Q: What does r2SCAN+SOC give for BeCd2Zn2Te5 (R3m)?
A: The calculated direct band gap is 1.142 eV.

Task: estimate the DFT-PBEsol result for InAl2P3 (I-4m2) (at 2 GPa).
Answer: volume per atom 21.5 Å3/atom

Task: estimate the DFT-PBEsol result for Sr2La2O2S3 (C2/m, #12).
Answer: static dielectric constant 12.9

Task: estimate the DFT-HSE06 result for Mg2TeO5 (Cmcm).
Answer: calculated VBM–CBM gap 4.31 eV

Q: What does DFT (LDA) give for CaGeSeO6 (P312)?
A: The bulk modulus K is 130 GPa.

Q: What does DFT-PBEsol give for BaTa2As2O11 (R-3m, #166) (remark: without LO-TO splitting)?
A: The maximum zone-center phonon frequency (no LO-TO splitting) is 1045 1/cm.

Task: estimate the DFT-HSE06 result for Ce3P4 (R-3m, #166) (remark: doubtful: the k-points may have missed a band edge, or a crossing of bands).
Answer: calculated VBM–CBM gap 0.41 eV

Task: estimate the r2SCAN+D4 result for ordered BaSe0.25Te0.75 (Pmmm, #47) (remark: without LO-TO splitting).
Answer: maximum zone-center phonon frequency (no LO-TO splitting) 123 1/cm

Task: estimate the DFT-r2SCAN result for NiAs-type NbS (P63/mmc).
Answer: enthalpy of formation -1.09 eV per atom

Task: estimate the DFT-PBEsol result for CdSe (I4/m, #87).
Answer: calculated direct band gap 0.719 eV
In the lab, CdSe (P63mc) shows a band gap of 1.7 eV (300 K).

Task: estimate the BEEF-vdW result for RbLiMg3O4 (Cm, #8).
Answer: electron effective mass m* 0.38 m_0

Task: estimate the DFT (LDA) result for In4Bi (P-3m1, #164) (uniaxial strain ∥ [1-100]: +0.8%).
Answer: DOS within ~0.2 eV of EF 0.416 states/eV per atom, ΔE vs. the undeformed cell 0.128 meV per atom and applied uniaxial stress (σ > 0 for tension) 0.222 GPa

Q: What does PET-OMat-S (machine-learned potential) give for NiCu3Ga2 (P-3m1)?
A: The elastic stiffness c44 is 25.44 GPa, the νH is 0.389, the isotropic aggregate VP is 4.314 km/s, the polycrystalline shear wave velocity is 1.839 km/s and the Debye characteristic temperature from elastic data is 263.1 K.

Task: estimate the r2SCAN+D3(BJ)-ATM result for Hg4SeTe3 (I-42m).
Answer: enthalpy of formation -0.19 eV per atom

Task: estimate the PET-OMAD-S (machine-learned potential) result for SrPb3S4 (R-3m, #166) (uniaxial strain ∥ [1-100]: -1%).
Answer: volume per atom 26.0 Å3/atom

Task: estimate the rVV10 result for HfSnS4 (Cm, #8).
Answer: calculated VBM–CBM gap 0.98 eV

Task: estimate the DFT (LDA) result for Sn2Si3 (R-3m).
Answer: calculated VBM–CBM gap 0.00 eV

Q: What does PET-OMAD-S (machine-learned potential) give for Rb4Au4Se3S (Imm2, #44)?
A: The volume per atom is 31.3 Å3/atom.

Q: What does DFT-r2SCAN give for Cd4MgS4Te (I-4m2)?
A: The lowest optical-branch frequency at the BZ center (negative for an imaginary mode) is 30.78 1/cm, the mean κ_lat (T = 300 K) is 3.884 W/m·K, the lattice thermal conductivity κ⊥ (normal to c) at room temperature is 4.692 W/m·K and the κl,avg (300 K, no isotope scattering) is 3.980 W/m·K.

Task: estimate the DFT-PBEsol result for NaPS (P21/m, #11).
Answer: lowest optical-branch frequency at the BZ center (negative for an imaginary mode) -137.5 1/cm

Task: estimate the rMGGAC result for zincblende MgTe ((001) biaxial strain, ε∥ = +1.6%, ε⊥ = 0).
Answer: calculated direct band gap 3.857 eV
When unstrained MgTe (zincblende, F-43m) is measured, the band gap is 3.4 eV (direct, low temperature).

Q: What does DFT-r2SCAN give for Ag2CuAl (P2/m, #10)?
A: The electrical resistivity at 300 K is 6.9 uOhm cm.

Q: What does PBEsol+DMFT give for Co5Al4Ge (P4/mmm) (+1% uniaxial strain along [001], other dimensions held)?
A: The largest lasting magnetic moment of any d shell in the paramagnetic regime is 0.298 μ_B, the maximum short-time (τ = 0) d-shell moment is 1.350 μ_B and the QP mass enhancement is 1.513.

Task: estimate the DFT (LDA) result for TiSnO4 (Cmmm, #65).
Answer: calculated direct band gap 1.633 eV